{"formula": "hexagonal SrICl", "sg": "P-62m, No. 189", "xc": "HSE06", "calculated band-gap energy [eV]": 4.82}
{"formula": "hexagonal NaBaBi", "sg": "P-62m, No. 189", "xc": "HSEsol", "calculated band-gap energy [eV]": 0.89}
{"formula": "hexagonal RbFe2O4", "sg": "P6322, No. 182", "xc": "r2SCAN", "calculated band-gap energy [eV]": 0.28}
{"formula": "monoclinic RbCr(C2O4)2·2H2O", "sg": "C2/m, No. 12", "xc": "r2SCAN", "calculated band-gap energy [eV]": 3.43}
{"formula": "orthorhombic MnCuP", "sg": "Pnma, No. 62", "xc": "HSE06", "calculated band-gap energy [eV]": 0.63}
{"formula": "cubic RbLiHfF6", "sg": "F-43m, No. 216", "xc": "PBE", "calculated band-gap energy [eV]": 7.53}
{"formula": "Ca4CoO5", "sg": "R-3m", "xc": "r²SCAN+rVV10", "calculated band-gap energy [eV]": 1.29}
{"formula": "tetragonal LiBaCuS2", "sg": "P4/nmm, No. 129", "xc": "HSE06", "calculated band-gap energy [eV]": 1.72}
{"formula": "trigonal Cs2PdC2", "sg": "P-3m1, No. 164", "xc": "HSE06", "calculated band-gap energy [eV]": 2.58}
{"formula": "TlLuMo2O8", "sg": "P-3m1", "xc": "HSE06", "calculated band-gap energy [eV]": 5.08}
{"formula": "tetragonal tantalum oxide trifluoride", "sg": "I4/m, No. 87", "xc": "HSE06", "calculated band-gap energy [eV]": 5.80}
{"formula": "RhIn6", "sg": "Pmn21", "xc": "PBEsol", "calculated band-gap energy [eV]": 0.00}